Compound; Symmetry; Case; Theory; Remark; Result; expt.
CaC2-I; #139; -; HSE06@PBE; -; computed energy gap 2.67 eV; -
orthorhombic Si4 Ta2 Ti1 W1; #25; -; TPSS; doubtful: it includes the strain energy of another functional's geometry; formation energy from the elements -0.31 eV atom⁻¹; -
trigonal Fe2 Mn1 Ni9; #164; -; SevenNet-l3i5 (machine-learned potential); -; average volume per atom 11.1 Å3/atom; -
monoclinic Au1 Cr1 O2; #12; -; DFT-PBEsol; -; largest local magnetic moment (spin contribution) 2.261 μ_B; -
trigonal Cd1 Mg1 Se3 Zn1; #156; -; DFT-PBEsol; -; lowest zone-centre optic mode frequency (negative when imaginary) 37.28 cm-1; -
monoclinic Ge1 Ni1 Pd1 Si1; #11; +4.5% isotropic strain within the (001) plane; vdW-DF-cx; -; computed energy gap 0.00 eV; -
MgSn5O6; P4mm; +0.8% biaxial strain in the (001) plane; r2SCAN+D3(BJ); -; (001) out-of-plane strain -0.707 %; -
orthorhombic Al1 As1 Ga1 N1; #25; +5.4% shear deformation between [001] and [100]; revPBE+D3; -; "electronic DOS in a window of about ±0.2 eV centered on the Fermi energy 0.163 states/eV per atom; Fermi-surface average of v_F 4.699 10⁵ m/s"; -
SnPbZr2O6; Pmm2; -; DFT-PBEsol; -; harmonic mean of the directional hole effective masses 0.546 m0; -
BiSbTe3; -; sheet, +2% biaxial strain in its plane; DFT-PBEsol; without LO-TO splitting; highest optical phonon frequency at Γ 162 cm-1; -
monoclinic In1 O7 Sc1 Si2; #12; -; DFT-PBEsol; -; formation energy from the elements -2.81 eV atom⁻¹; -
monoclinic Mn1 S1 Se1 Zn1; #8; -; MACE-MPA-0 (machine-learned potential); -; formation energy from the elements -0.64 eV atom⁻¹; -
hexagonal B2 N1 P1; #187; at 2 GPa; PBE+D3(BJ); without LO-TO splitting; highest optical phonon frequency at Γ 1361 cm-1; -
orthorhombic Ba3 O9 Ti2 Zr1; #25; +2% strain applied along the [001] axis; rev-vdW-DF2; doubtful; harmonic mean of the directional hole effective masses 1.292 m0; -
InBSb2; R3m; -; DFT-r2SCAN; -; formation energy from the elements 0.36 eV atom⁻¹; -
ZrPd6Ge3Si3; P-6m2; -; DFT-PBE; -; average volume per atom 16.1 Å3/atom; -
wurtzite BP; -; -; DFT-HSE06; -; computed energy gap 1.79 eV; BP (F-43m): band gap 2.1 eV
rhombohedral B4 Hf5 N1; #166; -; MACE-MPA-0 (machine-learned potential); -; "Voigt–Reuss–Hill shear modulus 97.37 GPa; E_Hill 247.4 GPa; single-crystal elastic constant C11 280.7 GPa; single-crystal elastic constant C12 105.2 GPa; single-crystal elastic constant C13 136.1 GPa; single-crystal elastic constant C33 308.3 GPa"; -
Fe3CoB4; Pm; -; BLYP; doubtful: it includes the strain energy of another functional's geometry; formation energy from the elements -0.16 eV atom⁻¹; -
orthorhombic Pd1 Pt1; #74; -; EAM (force field); -; energy relative to the R-3m ordering 7.480 meV/atom; -
orthorhombic O6 Ti1 Zr2; #71; -; revPBE; doubtful; harmonic mean of the directional hole effective masses 0.674 m0; -
trigonal Cd1 Se4 Y2; #156; 25% unlike-species pairs, P3m1 ordering; DFT-PBEsol; -; energy relative to the P-6m2 ordering 86.00 meV/atom; -
tetragonal Al1 Ga3 N8 Sc4; #81; -; DFT-PBE; -; computed energy gap 2.54 eV; -
SnZrSiO6; P2; -; SevenNet-l3i5 (machine-learned potential); -; lowest zone-centre optic mode frequency (negative when imaginary) -74.61 cm-1; -
ZrSSe; -; sheet, on the lattice of PtSSe; rSCAN; -; conduction band minimum below the vacuum level 5.28 eV; -
tetragonal Al5 Mo3; #123; +3% shear deformation between [110] and [001]; DFT-r2SCAN; -; computed energy gap 0.00 eV; -
tetragonal Al1 Ga3 N4; #115; -; RPBE; -; computed energy gap 2.39 eV; Al0.25Ga0.75N (alloy, amorphous): optical gap 4.1 eV (film, from transmission cutoff near 300 nm, UV-visible transmission)
pyrochlore Yb2Ti2O7; -; under biaxial strain of +4.5% in the (001) plane, other dimensions fixed; DFT-PBEsol; -; "avg. NN distance r_NN 2.052 Å; shortest center-to-vertex distance in the Ti coordination polyhedron 1.984 Å; maximum first-shell Ti–neighbour separation r_max 2.007 Å"; -
monoclinic S2 Se2 Si1 Sn1; #10; -; PBE+D3(BJ); without LO-TO splitting; highest optical phonon frequency at Γ 424 cm-1; -
trigonal Fe1 Ni1 Pt1; #156; -0.8% isotropic strain within the (11-20) plane; DFT-PBEsol; -; net magnetic moment μ 1.24 μ_B/atom; -
monoclinic Pt5 Te4; #14; -; AM05; -; computed energy gap 0.00 eV; -
tetragonal O2 Ti1; #137; at the lattice parameters of HfO2; DFT-HSE06; -; computed smallest valence-to-conduction band gap at the same k-point 3.550 eV; unstrained O2 Ti1 (anatase, I41/amd): smallest direct gap 3.5 eV